compound	symmetry	system	theory	result
PmPt2B2C	No. 139	-	linear response in r2SCAN	electron-phonon coupling constant 1.03
Ga5Se8	F-43m	-	r2SCAN+rVV10, with independent particles	extinction coefficient κ of the film at a wavelength of 193 nm 2.39; real part of the film's complex refractive index at 193 nm 2.26; thickness for OD 3 at 193 nm 43 nm
La2Pt2O7 (lanthanum platinum oxide)	No. 227	-	r2SCANh	net magnetization 0.00 μB/atom
PdSi64 (palladium silicide)	No. 215	-	HSE06	calculated VBM–CBM gap 1.12 eV
Cs2PbGe (cesium lead germanide)	No. 122	temperature: 300	r2SCAN	κL along the highest-κ direction at 300 K (r2SCAN, BTE) 0.20 W/m-K; isotopically pure average lattice thermal conductivity at 300 K (r2SCAN, BTE) 0.19 W/m-K; Γ_4ph/Γ_total of heat-carrying phonons at 300 K (r2SCAN, BTE) 9.0 %; cutoff MFP giving half of the total lattice thermal conductivity at 300 K by the BTE with the r2SCAN meta-GGA 13.7 nm; BTE-calculated LTC along the a axis at 300 K using r2SCAN 0.20 W/m-K; lattice thermal cond. κ_latt ∥ b (T = 300 K, r2SCAN, Boltzmann eq.) 0.20 W/m-K
CaZnAlSbO6	No. 86	(110) slab	r2SCAN	specific surface energy 1.58 J/m2
KCdP (potassium cadmium phosphide)	No. 129	temperature: 300	Boltzmann equation in PET-MAD, on a structure that the potential relaxed and DFT didn't	mean LTC at 300 K (phonon Boltzmann equation, machine-learned force field) 2.55 W/m-K; lattice thermal conductivity along the most conductive direction at 300 K from the Boltzmann transport equation with a machine-learned potential 3.06 W/m-K; min. principal κL (300 K, BTE, MLIP) 1.53 W/m-K; κL anisotropy (max/min) at 300 K from the phonon BTE with an ML potential 2.00; isotropic average of κl at 300 K in the absence of isotopic disorder (MLFF-based Boltzmann transport calculation) 2.58 W/m-K; mean relative phonon linewidth at 300 K (BTE, machine-learning potential) 2.40 %
Nb2Ge (niobium germanide)	No. 70	-	r2SCAN	bulk resistivity at room temperature 84.8 uOhm cm